Simulation summary

Calculations on Nb on Hf's site next to Zr on Hf's site in monoclinic HfO2 (space group P21/c) (charge -1, spin 1, about C1 symmetry, nucleus: O with 1 Zr at 1.99 Å, 1 Hf at 2.07 Å and 1 Nb at 2.12 Å, 2.12 Å from the atom with the most spin) with r2SCAN on HSE06 geometries yield a nuclear quadrupole coupling constant of ¹⁷O of -1.27 MHz and a Voronoi spin population of the atom of 0.071 electrons. Calculations on a pair made of a Ca-for-Al substitution and a Ca-for-Al substitution (Ca(Al)–Ca(Al)) in α-alumina (space group No. 167) (charge -1, spin 1/2, about C1 symmetry, nucleus: O with 3 Al at 1.85 to 1.96 Å and 1 Ca at 2.40 Å, 2.2 Å from the atom with the most spin) with r2SCAN on HSE06 geometries yield a nuclear quadrupole coupling constant of ¹⁷O of -5.98 MHz and a Voronoi spin population of the atom of 0.405 electrons. Calculations on a pair made of a Ge-for-Zr substitution and a Ga-for-Zr substitution (Ge(Zr)–Ga(Zr)) in baddeleyite (zirconia) (charge 0, spin 1/2, about C1 symmetry, nucleus: O with 1 Ge at 1.88 Å and 1 Zr at 2.37 Å, with the most spin) with r2SCAN on HSE06 geometries (remark: a lower, rearranged state exists) yield a nuclear quadrupole coupling constant of ¹⁷O of 9.25 MHz and a Voronoi spin population of the atom of 0.561 electrons.